Relaxed structures from a DFT study of interstitial Li at the As core of the 90° Shockley partial in GaAs (F-43m)

They can include metastable forms and reference structures, such as a clean host or a free molecule. Learned potentials proposed many of the starting structures, and made any amorphous part.

The defect in the dipole's cell (As288Ga288Li, charge -3), relaxed in r2SCAN:
577
Lattice="19.6274 -19.6999 0.0151 21.968 19.6999 -0.0305 0 0 16.0337" pbc="T T T"
As 20.422 -16.842 0.011
Ga 22.71 -16.009 0.012
As 22.612 -13.553 0.007
Ga 17.993 -12.728 0.006
As 10.971 -10.259 0.016
As 17.963 -10.264 0.007
Ga 20.282 -9.445 0.004
As 20.316 -6.987 0.006
Ga 22.633 -6.16 0.002
Ga 8.597 -6.121 0.017
As 36.255 -3.767 0.026
As 8.51 -3.663 0.02
As 22.744 -3.705 0.004
Ga 3.827 -2.873 0.019
Ga 18.187 -2.875 0.004
Ga 25.065 -2.878 -0.003
As 18.526 -0.429 0.006
As 25.322 -0.426 0.012
As 38.343 -0.443 -0.013
Ga 1.15 0.402 0.029
Ga 20.854 0.413 0.004
As 28.132 2.807 0.021
As 21.138 2.864 0.002
As 14.356 3.005 -0.009
Ga 23.476 3.689 0.011
Ga 16.638 3.756 0
As 23.583 6.149 0.001
As 30.585 6.083 0.035
As 16.708 6.191 -0.002
Ga 32.92 6.948 0.005
Ga 19.003 6.997 -0.006
Ga 25.917 6.961 0.01
As 19.024 9.442 -0.007
As 25.949 9.425 -0.001
Ga 14.43 10.227 -0.003
Ga 28.275 10.248 0.005
Ga 21.325 10.261 -0.007
As 14.408 12.66 0.011
As 21.291 12.711 -0.01
As 28.252 12.715 -0.008
Ga 16.691 13.494 -0.001
Ga 23.592 13.535 -0.011
As 23.497 15.987 -0.014
Ga 18.884 16.793 -0.013
Ga 31.717 -3.033 0.088
As 3.488 -0.421 0.088
Ga 7.921 0.398 0.059
Ga 30.553 3.586 0.073
Ga 13.879 0.624 0.275
As 31.236 -0.637 0.468
Ga 11.64 0.616 1.308
As 28.928 -0.594 1.813
Ga 12.178 -6.058 1.942
As 12.241 -3.574 1.853
As 34.903 -0.434 1.937
As 10.964 2.938 1.898
Ga 8.704 7.026 1.944
As 16.977 -16.827 2.019
Ga 19.279 -15.998 2.018
As 19.167 -13.542 2.014
As 26.046 -13.502 1.988
Ga 14.513 -12.71 2.018
Ga 21.47 -12.723 2.011
As 21.434 -10.268 2.009
As 14.486 -10.238 2.007
As 28.308 -10.244 1.985
Ga 30.618 -9.47 2.001
Ga 9.814 -9.396 2.028
Ga 16.814 -9.423 2.015
Ga 23.735 -9.439 2.008
As 16.845 -6.958 2.02
As 23.76 -6.991 2.005
As 30.605 -7.046 2.009
As 9.829 -6.902 2.015
Ga 19.181 -6.151 2.015
Ga 26.067 -6.185 1.999
Ga 32.897 -6.238 2.032
As 5.04 -3.675 2.031
As 19.303 -3.693 2.022
As 26.145 -3.741 1.997
Ga 28.461 -2.998 1.976
Ga 21.642 -2.862 2.016
Ga 35.091 -2.905 2.001
Ga 14.682 -2.814 1.98
As 21.931 -0.413 2.033
Ga 17.49 0.407 2.033
Ga 24.281 0.413 2.042
Ga 39.363 0.425 2.006
As 31.956 2.772 2.022
As 4.237 2.869 2.004
As 17.711 2.866 2.002
As 24.625 2.862 2.015
Ga 20.016 3.695 2.007
Ga 27.01 3.651 2.031
Ga 34.262 3.693 2.003
Ga 6.49 3.757 1.963
Ga 13.207 3.829 1.967
As 27.084 6.127 2.013
As 13.267 6.248 1.995
As 20.125 6.152 1.998
As 34.159 6.157 1.993
Ga 29.436 6.928 2.04
Ga 15.571 6.999 2
Ga 22.437 6.979 2.002
As 15.579 9.433 2.002
As 22.475 9.437 1.998
As 29.463 9.421 2.009
Ga 17.873 10.247 2
Ga 24.791 10.264 2
As 17.842 12.689 2
As 24.77 12.724 1.997
Ga 20.129 13.522 1.995
Ga 27.086 13.563 1.999
As 20.035 15.971 1.994
Ga 22.311 16.807 1.99
As 22.035 19.267 2.004
As 32.858 -3.81 2.078
Ga 7.355 -2.792 2.067
As 15.201 -0.402 2.059
Ga 4.673 0.422 2.076
As 7.054 -0.337 2.209
Ga 32.572 0.319 2.304
As 11.751 -0.362 3.633
Ga 11.192 -2.753 3.914
Ga 35.959 0.427 3.94
Ga 9.853 3.812 3.928
As 9.845 6.243 3.941
As 20.438 -16.829 4.03
Ga 22.728 -15.997 4.028
As 15.698 -13.531 4.023
As 22.62 -13.544 4.018
Ga 18.012 -12.714 4.023
Ga 24.91 -12.713 4.009
As 10.984 -10.261 4.024
As 17.979 -10.255 4.016
As 24.873 -10.265 4.009
Ga 13.307 -9.392 4.007
Ga 20.295 -9.438 4.015
Ga 27.169 -9.448 3.996
As 20.332 -6.981 4.013
As 27.175 -7.016 4.006
As 13.324 -6.902 3.984
Ga 29.475 -6.229 4.012
Ga 15.68 -6.113 4.023
Ga 22.648 -6.149 4.011
Ga 8.675 -6.004 4.026
As 29.501 -3.818 4.017
As 22.775 -3.696 4.008
As 36.243 -3.737 4
As 15.772 -3.646 4.033
As 8.706 -3.496 4.033
Ga 3.802 -2.881 4.026
Ga 18.154 -2.854 4.024
Ga 25.1 -2.863 4.011
As 3.478 -0.424 4.032
As 25.514 -0.433 3.965
As 38.273 -0.418 4.002
Ga 27.97 0.31 4.047
Ga 1.163 0.417 4.025
Ga 14.048 0.397 4.046
Ga 20.826 0.416 4.047
As 28.235 2.787 3.994
As 14.278 2.873 3.955
As 21.141 2.867 4.01
As 35.472 2.868 4.004
As 7.571 3.001 3.995
Ga 30.681 3.495 4.049
Ga 16.575 3.685 3.997
Ga 23.479 3.698 4.007
Ga 37.778 3.709 4.004
As 30.633 6.029 4.017
As 16.678 6.14 3.999
As 23.59 6.161 4.003
Ga 32.949 6.944 4.003
Ga 12.137 7.034 3.998
Ga 18.98 6.962 4.001
Ga 25.924 6.981 4.001
As 19.013 9.413 3.998
As 12.131 9.458 4.001
As 25.97 9.452 3.999
Ga 14.437 10.234 4.006
Ga 21.312 10.247 4.001
Ga 28.302 10.296 4
As 14.417 12.664 4.015
As 21.282 12.7 3.999
As 28.311 12.781 3.996
Ga 16.691 13.516 3.995
Ga 23.582 13.527 3.998
As 23.478 15.98 3.998
Ga 18.877 16.816 3.991
Ga 31.756 -2.914 4.071
As 18.487 -0.409 4.088
As 31.387 -0.518 4.199
Ga 8.082 0.614 4.296
Ga 10.317 0.607 5.332
As 34.926 -0.446 5.925
As 10.941 2.932 5.907
As 16.976 -16.83 6.048
Ga 19.278 -16.003 6.043
As 19.168 -13.543 6.032
As 26.043 -13.498 6.028
Ga 14.504 -12.717 6.024
Ga 21.471 -12.723 6.027
As 21.436 -10.266 6.022
As 14.484 -10.244 6.009
As 28.312 -10.245 5.999
Ga 9.814 -9.396 6.021
Ga 16.814 -9.432 6.019
Ga 23.737 -9.433 6.011
Ga 30.614 -9.449 6.018
As 16.853 -6.97 6.012
As 23.764 -6.985 6.017
As 30.61 -7.024 6.019
As 9.827 -6.904 6.026
Ga 19.187 -6.156 6.016
Ga 26.07 -6.167 6.011
Ga 32.907 -6.237 6.034
Ga 12.174 -6.059 6.008
As 32.879 -3.813 6.041
As 5.014 -3.704 6.02
As 19.315 -3.701 6.01
As 26.162 -3.73 6.02
As 12.227 -3.571 6.006
Ga 21.656 -2.868 6.009
Ga 28.446 -2.86 6.003
Ga 35.111 -2.911 6.002
Ga 7.316 -2.813 6.018
As 21.999 -0.423 5.999
Ga 24.349 0.405 5.962
Ga 39.343 0.416 6.029
As 4.23 2.876 6.026
As 17.684 2.865 6.011
As 24.642 2.861 5.989
Ga 13.23 3.726 5.97
Ga 20.003 3.686 6.005
Ga 27.022 3.654 5.974
Ga 34.234 3.659 6.022
Ga 6.493 3.76 6.025
As 20.117 6.146 6.007
As 27.088 6.131 5.988
As 34.153 6.135 6.004
As 13.255 6.175 5.987
Ga 29.437 6.933 5.987
Ga 8.708 7.018 5.963
Ga 15.555 6.971 6
Ga 22.432 6.972 6.002
As 15.575 9.411 6.004
As 22.47 9.43 6.003
As 29.462 9.424 5.994
Ga 17.87 10.235 5.998
Ga 24.785 10.253 5.999
As 17.843 12.679 5.99
As 24.759 12.71 6
Ga 20.126 13.527 6.002
Ga 27.072 13.542 5.994
As 20.03 15.979 5.998
Ga 22.31 16.816 6.004
As 22.051 19.28 6.016
Ga 14.635 -2.785 6.06
As 29.02 -0.517 6.072
As 6.768 -0.402 6.101
Ga 32.584 0.304 6.125
Ga 4.49 0.413 6.072
Ga 17.3 0.419 6.08
As 31.925 2.744 6.086
As 14.912 -0.333 6.202
As 10.21 -0.388 7.637
Ga 10.818 -2.778 7.914
Ga 27.693 0.352 7.891
Ga 35.97 0.402 7.923
Ga 9.872 3.782 7.927
Ga 22.715 -16.002 8.044
As 15.675 -13.548 8.036
As 22.62 -13.543 8.034
Ga 17.992 -12.725 8.037
Ga 24.901 -12.676 8.022
As 10.971 -10.26 8.027
As 17.965 -10.262 8.03
As 24.876 -10.234 8.018
Ga 13.307 -9.432 8.016
Ga 20.284 -9.442 8.026
Ga 27.18 -9.424 8.003
As 13.351 -6.955 7.992
As 20.318 -6.985 8.027
As 27.202 -6.984 8.012
Ga 22.636 -6.155 8.022
Ga 29.508 -6.186 8.026
Ga 8.597 -6.121 8.032
Ga 15.698 -6.149 8.019
As 29.548 -3.751 8.01
As 36.258 -3.791 7.985
As 8.51 -3.663 8.037
As 15.826 -3.691 8.013
As 22.751 -3.702 8.026
Ga 3.826 -2.873 8.04
Ga 18.187 -2.874 8.017
Ga 25.072 -2.867 8.012
As 18.53 -0.429 8.009
As 25.345 -0.422 8.013
As 38.269 -0.437 8.042
Ga 20.86 0.412 7.989
As 28.13 2.811 7.986
As 35.434 2.832 8.031
As 7.631 2.882 8.003
As 21.141 2.864 8.004
As 14.357 3.003 8.005
Ga 30.54 3.583 7.998
Ga 23.482 3.686 7.991
Ga 37.75 3.687 8.033
Ga 16.638 3.76 8.014
As 23.585 6.147 8.001
As 30.584 6.083 7.995
As 9.84 6.216 7.961
As 16.707 6.195 8.012
Ga 32.918 6.946 7.992
Ga 12.136 7.003 7.989
Ga 19.002 6.998 8.01
Ga 25.919 6.959 7.992
As 12.13 9.434 7.997
As 19.022 9.444 8.011
As 25.95 9.424 8.001
Ga 14.435 10.215 8.008
Ga 28.277 10.245 8.001
Ga 21.323 10.261 8.007
As 14.416 12.642 8.018
As 21.288 12.711 8.008
As 28.253 12.713 8.001
Ga 16.698 13.474 7.995
Ga 23.591 13.535 8.006
As 23.495 15.987 8.006
Ga 18.874 16.799 8.008
As 20.428 -16.837 8.056
Ga 31.862 -3.038 8.112
As 3.487 -0.42 8.117
Ga 1.15 0.406 8.085
Ga 7.923 0.399 8.079
Ga 13.88 0.622 8.29
As 32.4 -0.653 8.436
Ga 11.643 0.615 9.325
As 34.627 -0.643 9.674
As 12.241 -3.575 9.87
As 10.968 2.936 9.913
As 19.151 -13.561 10.04
As 26.047 -13.502 10.008
Ga 14.446 -12.779 10.037
Ga 21.458 -12.728 10.035
As 14.455 -10.288 10.029
As 21.433 -10.271 10.028
As 28.305 -10.246 10.003
Ga 16.786 -9.455 10.035
Ga 30.609 -9.478 10.018
Ga 9.811 -9.4 10.037
Ga 23.737 -9.43 10.026
As 30.602 -7.054 10.025
As 16.829 -6.982 10.039
As 23.772 -6.979 10.023
As 9.828 -6.905 10.031
Ga 19.165 -6.165 10.031
Ga 26.081 -6.153 10.015
Ga 12.176 -6.06 9.961
As 5.041 -3.683 10.048
As 19.288 -3.705 10.038
As 26.182 -3.703 10.015
Ga 35.124 -3.04 10
Ga 21.625 -2.869 10.025
Ga 28.499 -2.892 10.018
Ga 14.681 -2.814 9.997
As 21.894 -0.417 10.032
As 28.724 -0.439 9.958
Ga 17.497 0.408 10.042
Ga 24.226 0.424 10
As 31.635 2.776 10.038
As 4.246 2.867 10.026
As 17.716 2.867 10.015
As 24.603 2.868 10.007
Ga 34.068 3.572 9.999
Ga 20.024 3.694 10.017
Ga 26.975 3.677 9.984
Ga 6.494 3.757 9.983
Ga 13.211 3.825 9.982
As 27.07 6.144 10.005
As 34.07 6.073 9.992
As 13.271 6.243 10.009
As 20.129 6.152 10.013
Ga 29.42 6.939 10.006
Ga 8.703 7.024 9.963
Ga 15.574 6.998 10.018
Ga 22.444 6.974 10.011
As 15.579 9.432 10.022
As 22.476 9.433 10.011
As 29.457 9.427 10.008
Ga 17.871 10.252 10.018
Ga 24.794 10.256 10.01
As 17.832 12.694 10.02
As 24.77 12.717 10.011
Ga 20.12 13.524 10.012
Ga 27.087 13.554 10.013
As 20.022 15.966 10.015
Ga 22.297 16.804 10.007
As 21.983 19.255 10.024
As 16.952 -16.889 10.054
Ga 19.247 -16.019 10.059
Ga 32.909 -6.331 10.067
As 32.895 -3.929 10.107
Ga 7.355 -2.796 10.084
As 15.207 -0.403 10.073
Ga 39.26 0.335 10.139
Ga 4.68 0.419 10.098
As 7.06 -0.34 10.226
Ga 31.024 0.362 10.156
As 11.757 -0.363 11.65
Ga 11.192 -2.753 11.93
Ga 27.645 0.411 11.949
Ga 9.858 3.806 11.943
As 20.445 -16.846 12.043
Ga 22.729 -16 12.043
As 15.605 -13.66 12.035
As 22.622 -13.546 12.033
Ga 17.938 -12.787 12.037
Ga 24.912 -12.707 12.025
As 10.968 -10.275 12.038
As 17.941 -10.311 12.032
As 24.88 -10.256 12.024
Ga 20.264 -9.47 12.029
Ga 13.292 -9.41 12.022
Ga 27.178 -9.431 12.012
As 20.312 -7.007 12.027
As 27.195 -6.987 12.019
As 13.316 -6.916 12.001
Ga 22.629 -6.163 12.022
Ga 29.502 -6.196 12.024
Ga 15.67 -6.123 12.04
Ga 8.674 -6.01 12.042
As 29.562 -3.751 12.025
As 22.75 -3.708 12.02
As 36.265 -3.734 12.048
As 8.707 -3.501 12.05
Ga 3.797 -2.889 12.039
Ga 18.145 -2.859 12.039
Ga 25.07 -2.872 12.01
As 37.954 -0.451 12.011
As 3.474 -0.433 12.041
As 25.324 -0.418 11.999
Ga 34.49 0.31 12.013
Ga 1.151 0.392 12.028
As 35.205 2.715 11.993
As 28.084 2.848 12.02
As 14.284 2.872 11.972
As 21.143 2.867 12.026
As 7.577 2.996 12.01
Ga 37.645 3.534 12.006
Ga 30.478 3.626 12.033
Ga 16.582 3.684 12.014
Ga 23.481 3.699 12.021
As 16.682 6.14 12.018
As 30.563 6.106 12.039
As 9.848 6.236 11.955
As 23.592 6.16 12.02
Ga 32.91 6.927 12.008
Ga 12.14 7.022 12.011
Ga 18.984 6.965 12.019
Ga 25.927 6.978 12.018
As 12.135 9.442 12.009
As 19.011 9.418 12.019
As 25.97 9.448 12.017
Ga 14.441 10.216 12.038
Ga 21.313 10.244 12.017
Ga 28.303 10.285 12.017
As 21.278 12.696 12.015
As 28.312 12.772 12.013
Ga 16.683 13.525 12.024
Ga 23.58 13.52 12.013
As 23.475 15.97 12.01
Ga 18.9 16.886 12.011
As 15.765 -3.654 12.05
Ga 31.853 -2.94 12.08
As 18.479 -0.412 12.104
Ga 14.055 0.396 12.062
Ga 20.815 0.417 12.06
As 14.42 12.639 12.065
As 32.067 -0.487 12.155
Ga 8.088 0.61 12.311
Ga 10.321 0.605 13.349
Ga 39.277 0.325 13.895
As 10.944 2.931 13.925
As 16.951 -16.898 14.023
Ga 19.249 -16.027 14.03
As 19.149 -13.567 14.036
As 26.042 -13.505 14.041
Ga 14.453 -12.78 14.031
Ga 21.456 -12.735 14.034
As 14.457 -10.29 14.02
As 21.426 -10.277 14.033
As 28.308 -10.257 14.01
Ga 16.79 -9.461 14.031
Ga 30.613 -9.479 14.02
Ga 9.81 -9.402 14.042
Ga 23.729 -9.438 14.023
As 30.603 -7.059 14.019
As 16.839 -6.993 14.026
As 23.757 -6.987 14.026
As 9.826 -6.909 14.044
Ga 19.173 -6.171 14.029
Ga 26.065 -6.169 14.02
Ga 12.171 -6.061 14.023
As 5.015 -3.71 14.034
As 19.301 -3.713 14.026
As 26.149 -3.719 14.02
As 12.226 -3.572 14.023
Ga 21.639 -2.876 14.026
Ga 28.458 -2.928 14.021
Ga 7.315 -2.817 14.033
As 28.636 -0.468 13.97
As 21.951 -0.427 14.037
Ga 24.272 0.424 14.023
As 4.235 2.87 14.035
As 17.689 2.863 14.03
As 24.61 2.87 14.035
Ga 34.104 3.595 14.007
Ga 13.233 3.724 13.986
Ga 20.009 3.684 14.027
Ga 6.496 3.755 14.037
As 20.121 6.145 14.025
As 27.072 6.144 14.035
As 34.071 6.084 14.028
As 13.257 6.173 14.004
Ga 8.706 7.008 13.974
Ga 15.558 6.967 14.023
Ga 22.437 6.969 14.025
As 15.578 9.405 14.035
As 22.471 9.427 14.022
As 29.455 9.432 14.032
Ga 17.867 10.244 14.022
Ga 24.788 10.248 14.022
As 17.835 12.69 14.021
As 24.759 12.705 14.017
Ga 20.124 13.525 14.019
Ga 27.073 13.536 14.012
As 20.028 15.969 14.008
Ga 22.306 16.809 14.016
As 22.027 19.265 14.008
Ga 32.882 -6.238 14.067
As 32.869 -3.81 14.108
Ga 35.123 -2.93 14.072
Ga 14.634 -2.785 14.077
As 6.77 -0.405 14.113
Ga 4.491 0.406 14.077
Ga 17.304 0.418 14.102
As 31.641 2.748 14.077
Ga 26.978 3.677 14.051
Ga 29.418 6.946 14.053
As 14.914 -0.333 14.221
Ga 30.951 0.293 14.161
As 34.634 -0.569 14.266
As 10.209 -0.388 15.654
Li 33.26 1.129 15.705
Ga 10.818 -2.778 15.931
Ga 9.872 3.781 15.943
As 15.674 -13.553 16.038
Ga 24.892 -12.693 16.032
As 24.858 -10.256 16.03
Ga 27.159 -9.462 16.015
Ga 13.308 -9.433 16.027
As 13.351 -6.955 16.004
As 27.158 -7.033 16.023
Ga 29.466 -6.3 16.021
Ga 15.699 -6.149 16.033
As 29.475 -3.894 16.007
As 15.827 -3.691 16.03
Ga 27.65 0.361 16.014
Ga 36.054 0.363 15.951
As 35.439 2.835 16.002
As 7.631 2.881 16.018
Ga 37.777 3.683 15.991
As 9.84 6.216 15.976
Ga 12.137 7.003 16.004
As 12.129 9.434 16.012
